First-principles data

compound  symmetry  case  method  remark  result
Nb2 Rh3  Immm, orthorhombic  -  vdW-DF  -  near-Fermi-level density of states (DOS, window half-width ≈ 0.2 eV) 0.894 states/eV per atom
Co4 Ge1 Mn3  Cmmm, orthorhombic  -  PBEsol+DMFT  -  highest long-lived on-site d-electron moment in the paramagnetic (PM) phase 3.398 μ_B; largest instantaneous d-shell moment m_inst 3.587 μ_B
Au2 Bi1 K4 P1  Amm2, orthorhombic  +1% strain applied along the [100] axis  DD-r²SCANH  -  computed minimum direct energy gap 1.859 eV
CsCrTe2  R3m  -1% biaxial strain in the (0001) plane  HSE06 hybrid DFT  -  largest local magnetic moment (spin contribution) 3.332 μ_B
Mo1 V11  Immm, orthorhombic  -  DFT (PBEsol)  -  near-Fermi-level density of states (DOS, window half-width ≈ 0.4 eV) 1.505 states/eV per atom; G_VRH 45.25 GPa; Young's modulus (Voigt–Reuss–Hill average) 126.4 GPa; VRH Poisson's ratio 0.397; speed of sound (longitudinal, polycrystalline) 6.180 km s⁻¹; polycrystalline transverse sound velocity 2.558 km s⁻¹
C₄H₄I₂ZnN₂  Imma, orthorhombic  external pressure of 6 GPa  PET-OMat-S+D3(BJ) (machine-learned potential)  doubtful  atomic volume 12 Å^3/atom
In5GaP2As4  P4mm  -  r2SCAN meta-GGA  -  enthalpy of formation -0.1 eV atom⁻¹
Hg1 Li2 S1 Se3 Si1  Cm, monoclinic  Cm chemical order, 50% hetero-pairs  r2SCAN meta-GGA  -  relative energy taking the Cm atomic ordering with 67% unlike-species pairs as zero 6.605 meV atom⁻¹
Nb2Fe3  I4/mmm  -  PET-OMat-S (machine-learned potential)  -  atomic volume 14 Å^3/atom
Mo5 Ti2  R3̄m, rhombohedral  -  EAM (force field)  -  compression modulus 197 GPa
Ge1 Ir3 La4  Pmm2, orthorhombic  external pressure of 3 GPa  r2SCAN meta-GGA  -  longest Ge bond length in the first coordination shell 2.589 Å; ΔV/V0 -3.175 %
Co3Mn  P-6m2  -  DFT (PBEsol)  doubtful  orbital moment of the most magnetic element 0.043 μ_B